| Crystal | System | Method | Remark | Result |
|---|---|---|---|---|
| amorphous organosilicate dielectric (SiCOH) containing one -CH3 group per silicon atom (simulated as Si22C22O33H66) | reaction Si-O + CH3OH → Si-OCH3 + H-O of one molecule with one Si-O bond, for one representative 1.63 Å Si–O bond, attacked Si coordinated by 3 O and 1 C, leaving O by 2 Si, Si–O–Si angle 148° | transition-state theory on r2SCAN+rVV10 | not checked against measurements; the glass is a bond-switching model; may be several orders of magnitude too high; no tunnelling or back reaction | log10(k/s⁻¹) at 25 °C, with the molecule already next to the bond -17.8; log₁₀ k_eff (effective rate per bond in s⁻¹, equilibrium with 1 bar gas, 25 °C) -21.0 |
| outward diffusion of N at the ferromagnetic Co(0001) surface | N coverage 10.5 atoms/nm² (5 per cell), most weakly bound atom moving from its most stable subsurface site (depth ≤ 2.15 Å) to its most stable surface site, the rest staying adsorbed | r2SCAN+rVV10 + harmonic transition-state theory on rescaled rev-vdW-DF2 geometries and vibrations | not checked against measurements; metastable, as a structure with another adatom moved lies lower; a lower route may have been missed | log₁₀(k/s⁻¹) at 200 °C -0.9; log₁₀(k/s⁻¹) at 300 °C 1.5; log₁₀(k/s⁻¹) at 400 °C 3.2 |
| outward N diffusion at RuAl(110) (Al/Ru termination) | nitrogen at 1.3 atoms per nm², moving from its lowest energy minimum at depths of 2.15 to 4.3 Å to its lowest at depths up to 2.15 Å | rev-vdW-DF2 + harmonic transition-state theory | not checked against measurements | log₁₀(k/s⁻¹) at 200 °C -1.1; log₁₀(k/s⁻¹) at 300 °C 1.4; log₁₀(k/s⁻¹) at 400 °C 3.2 |
| N in-diffusion at Si-terminated NbSi2(10-12) | 4.9 N/nm² (5/cell), weakest-bound adatom, surface → subsurface (≤ 2.15 Å deep), most stable site of each, rest on the surface | RPBE + harmonic transition-state theory on rescaled rev-vdW-DF2 geometries and vibrations | not checked against measurements | log₁₀(k/s⁻¹) at 200 °C 1.8; log₁₀(k/s⁻¹) at 300 °C 3.8; log₁₀(k/s⁻¹) at 400 °C 5.2 |
| migration of the Cl atom deeper into C54-type TiSi2 at its Si-terminated (111) surface | axes a < b < c, 1.5 Cl atoms/nm², from its most stable site on the surface to that 2.15 to 4.3 Å deep | BEEF-vdW + harmonic transition-state theory on rescaled rev-vdW-DF2 geometries and vibrations | not checked against measurements; the clean surface is partly reconstructed; the saddle leads to a state with a displaced host atom | log₁₀(k/s⁻¹) at 200 °C -44.2; log₁₀(k/s⁻¹) at 300 °C -34.4; log₁₀(k/s⁻¹) at 400 °C -27.5 |
| the gas-phase reaction Zn(C2H5)2 → ZnH(C2H5) + C2H4 | - | transition-state theory on r2SCAN-D4//PBE0-D3(BJ) with Lindemann falloff | the same calculation in ωB97M-V missed its lab check on main-group rates | log10 of the rate constant in s⁻¹ at 300 °C in 100 Pa of N2 -3.1 |
| amorphous GeSe | reaction Ge-Se + CH3OH → Ge-OCH3 + H-Se of one molecule with one Ge-Se bond, at one 2.58 Å bond picked as typical, with the attacked Ge bonded to 2 Se and 1 Ge, and the leaving Se to 3 Ge at angles of 92° and 93° to the bond | transition-state theory on r2SCAN+rVV10 | not checked against measurements; a learned potential made the glass; other bonds change too; may be several orders of magnitude too high; no tunnelling or back reaction | log10(k/s⁻¹) at 25 °C, with the molecule already next to the bond -18.5 |
| subsurface N migration toward the (100) surface of Cu | weakest-bound of 3 N adatoms per supercell (5.1 atoms/nm²), from its preferred site 2.15 to 4.3 Å below the surface to its preferred subsurface site in the top 2.15 Å, others still adsorbed | r2SCAN+rVV10 + harmonic transition-state theory on rescaled rev-vdW-DF2 geometries and vibrations | not checked against measurements | log₁₀(k/s⁻¹) at 200 °C 2.0; log₁₀(k/s⁻¹) at 300 °C 3.9; log₁₀(k/s⁻¹) at 400 °C 5.3 |
| subsurface H migration toward the (111) surface of Pd | most weakly bound H of a 15.1 atoms/nm² adlayer (9 per cell), others left on the surface, from its most stable site ≤2.15 Å deep to the most stable surface site, no tunneling | r2SCAN+rVV10 + harmonic transition-state theory on rescaled rev-vdW-DF2 geometries and vibrations | not checked against measurements | log₁₀(k/s⁻¹) at 200 °C 10.5; log₁₀(k/s⁻¹) at 300 °C 10.8; log₁₀(k/s⁻¹) at 400 °C 11.0 |
| inward diffusion of F at the Si/Ti-terminated Ti5Si3(0001) surface | the most weakly bound atom of an adsorbed layer of 4.2 F atoms/nm² (2 per cell), with the others left on the surface, from its most stable site on the surface to that up to 2.15 Å deep | rev-vdW-DF2 + harmonic transition-state theory | not checked against measurements; the saddle leads to a state with another adatom moved | log₁₀(k/s⁻¹) at 200 °C -4.6; log₁₀(k/s⁻¹) at 300 °C -1.7; log₁₀(k/s⁻¹) at 400 °C 0.4 |
| diffusion of F toward the bulk at the Co/Si-terminated CoSi2(110) surface | weakest-bound F_ads of 8 per cell (9.9 atoms nm⁻²), starting in the first 2.15 Å below the surface and ending 2.15–4.3 Å below it, both at minimum-energy sites, coadsorbates staying on the surface | RPBE + harmonic transition-state theory on rescaled rev-vdW-DF2 geometries and vibrations | not checked against measurements; the shallow and deep sites lie at nearly one depth; the layer reconstructs the surface, and other reconstructions may be lower | log₁₀(k/s⁻¹) at 200 °C 6.4; log₁₀(k/s⁻¹) at 300 °C 7.5; log₁₀(k/s⁻¹) at 400 °C 8.3 |
| outward B diffusion at NiAl(100) (Al-terminated) | 1.5 B atoms/nm², from the most stable subsurface site within 2.15 Å of the surface to the most stable surface site | rev-vdW-DF2 + harmonic transition-state theory | not checked against measurements; a host atom moved far off its site; metastable, as a structure with a displaced host atom lies lower; the saddle leads to a state with a displaced host atom | log₁₀(k/s⁻¹) at 200 °C 9.2; log₁₀(k/s⁻¹) at 300 °C 9.9; log₁₀(k/s⁻¹) at 400 °C 10.3 |
| inward diffusion of H at the Rh(100) surface | the most weakly bound atom of an adsorbed layer of 10.4 H atoms/nm² (6 per cell), with the others left on the surface, from its most stable site up to 2.15 Å deep to that 2.15 to 4.3 Å deep, no tunneling | r2SCAN+rVV10 + harmonic transition-state theory on rescaled rev-vdW-DF2 geometries and vibrations | not checked against measurements; the saddle leads to a state with another adatom moved | log₁₀(k/s⁻¹) at 200 °C 8.3; log₁₀(k/s⁻¹) at 300 °C 9.1; log₁₀(k/s⁻¹) at 400 °C 9.6 |
| a-SiO2 with OH:Si = 1:6 (Si36O75H6 cell) | reaction Si-O + CH3OH → Si-OCH3 + H-O of one molecule with one Si-O bond, for one 1.63 Å Si–O bond chosen for its low-energy transition state, attacked Si coordinated by 4 O, leaving O by 2 Si, Si–O–Si angle 136° | transition-state theory on r2SCAN+rVV10 | not checked against measurements; the glass is a bond-switching model; other bonds change too; may be several orders of magnitude too high; no tunnelling or back reaction | log10(k/s⁻¹) at 25 °C, with the molecule already next to the bond 3.8; log₁₀ k_eff (effective rate per bond in s⁻¹, equilibrium with 1 bar gas, 25 °C) -2.0 |
| amorphous Ga2O3 | reaction Ga-O + H2 → Ga-H + H-O of one molecule with one Ga-O bond, at one 1.87 Å bond picked as typical, with the attacked Ga bonded to 4 O, and the leaving O to 3 Ga at angles of 111° and 121° to the bond | transition-state theory on r2SCAN+rVV10 | not checked against measurements; a learned potential made the glass; other bonds change too; the search is unsure in glasses with a metal; reducing the cations instead may be far more favourable; rough, as the saddle's unstable mode wasn't resolved; no tunnelling or back reaction | log10(k/s⁻¹) at 400 °C, with the molecule already next to the bond 3.9; log₁₀ k_eff (effective rate per bond in s⁻¹, equilibrium with 1 bar gas, 400 °C) -11.1; log10(k/s⁻¹) at 900 °C, with the molecule already next to the bond 7.7; log₁₀ k_eff (effective rate per bond in s⁻¹, equilibrium with 1 bar gas, 900 °C) -3.7 |
| outward F diffusion at NiSi(111) (Ni/Si termination) | a, b, c labelled so that b < a < c, most weakly bound adatom of the F layer at 5.2 atoms per square nanometre (4 per cell), all other adatoms left adsorbed, from the lowest-energy site between 2.15 and 4.3 Å deep to the lowest-energy site no deeper than 2.15 Å | RPBE + harmonic transition-state theory on rescaled rev-vdW-DF2 geometries and vibrations | not checked against measurements | log₁₀(k/s⁻¹) at 200 °C 4.2; log₁₀(k/s⁻¹) at 300 °C 5.7; log₁₀(k/s⁻¹) at 400 °C 6.7 |
| outward F diffusion at PtSi(011) (Si-terminated) | lattice parameters b < a < c, 1.3 F atoms per nm², most stable site 2.37–4.73 Å deep → most stable site 0–2.37 Å deep | r2SCAN+rVV10 + harmonic transition-state theory on rescaled rev-vdW-DF2 geometries and vibrations | not checked against measurements | log₁₀(k/s⁻¹) at 200 °C -0.8; log₁₀(k/s⁻¹) at 300 °C 1.6; log₁₀(k/s⁻¹) at 400 °C 3.3 |
| outward O diffusion at RhAl(110) (Al/Rh termination) | 1.3 O atoms/nm², from the most stable subsurface site within 2.15 Å of the surface to the most stable surface site | r2SCAN+rVV10 + harmonic transition-state theory on rescaled rev-vdW-DF2 geometries and vibrations | not checked against measurements | log₁₀(k/s⁻¹) at 200 °C 11.2; log₁₀(k/s⁻¹) at 300 °C 11.4; log₁₀(k/s⁻¹) at 400 °C 11.6 |
| outward migration of nitrogen at the aluminum-terminated θ-CuAl2(001) surface | weakest-bound of 7 N adatoms per supercell (9.6 atoms/nm²), from its preferred site 2.15 to 5 Å below the surface to its preferred subsurface site in the top 2.15 Å, others still adsorbed | BEEF-vdW + harmonic transition-state theory on rescaled rev-vdW-DF2 geometries and vibrations | not checked against measurements; the layer reconstructs the surface, and other reconstructions may be lower; a whole plane shifted sideways, so it may depend on the slab's size; metastable, as a structure with another adatom moved lies lower; a lower minimum on the inner side makes the barrier from there higher; the saddle leads to a state with another adatom moved | log₁₀(k/s⁻¹) at 200 °C 2.0; log₁₀(k/s⁻¹) at 300 °C 4.0; log₁₀(k/s⁻¹) at 400 °C 5.3 |